[the Boltzmann equation for a metal (r2SCAN, scaled by Ziman's formula, with PBEsol's spin-orbit correction)] cubic Hf₄N (Pm3̄m): phonon-limited resistivity at 77 K by Ziman's formula in r2SCAN, with any correction for spin-orbit coupling = 6.34 μΩ cm